Crystal  Space group  Functional  Result
YSc2Rh  No. 71  DFT-r2SCAN  interband ε2 (3 eV) 9.5; interband ε2 (5 eV) 7.9
TiTaPdPt  No. 99  DFT-r2SCAN  interband ε2 (0.5 eV) 44; interband ε2 (0.75 eV) 41; interband ε2 (1 eV) 42; interband ε2 (1.25 eV) 37; interband ε2 (1.5 eV) 28; interband ε2 (2 eV) 23
Sr3LaAl8  No. 160  DFT-r2SCAN  interband ε2 (0.5 eV) 103; interband ε2 (0.75 eV) 56; interband ε2 (1 eV) 28; interband ε2 (1.25 eV) 27; interband ε2 (1.5 eV) 27; interband ε2 (2 eV) 19
CaMg2Au4Al  No. 166  DFT-r2SCAN  interband ε2 (3 eV) 7.8; interband ε2 (5 eV) 3.4
Y3Zn3Si2  Cmcm  DFT-r2SCAN  interband ε2 (3 eV) 9.1; interband ε2 (5 eV) 9.4
Y6P2TeSe3  No. 12  DFT-r2SCAN  interband ε2 (3 eV) 3.2; interband ε2 (5 eV) 8.3
AuInGa2  No. 11  DFT-r2SCAN  interband ε2 (0.5 eV) 58; interband ε2 (0.75 eV) 68; interband ε2 (1 eV) 72; interband ε2 (1.25 eV) 60; interband ε2 (1.5 eV) 47; interband ε2 (2 eV) 32
Pd4BiSb  No. 12  DFT-r2SCAN  interband ε2 (3 eV) 12; interband ε2 (5 eV) 7.9
La4YC10  No. 69  DFT-r2SCAN  interband ε2 (3 eV) 1.4; interband ε2 (5 eV) 2.0
PrAl2Si2  No. 164  DFT-r2SCAN  interband ε2 (0.5 eV) 4.0; interband ε2 (0.75 eV) 15; interband ε2 (1 eV) 18; interband ε2 (1.25 eV) 18; interband ε2 (1.5 eV) 17; interband ε2 (2 eV) 14
Ag3Au7Zn2  No. 10  DFT-r2SCAN  interband ε2 (3 eV) 6.2; interband ε2 (5 eV) 4.2
Na4Si23  No. 223  DFT-r2SCAN  interband ε2 (0.5 eV) 40; interband ε2 (0.75 eV) 18; interband ε2 (1 eV) 9.9; interband ε2 (1.25 eV) 4.0; interband ε2 (1.5 eV) 3.0; interband ε2 (2 eV) 1.8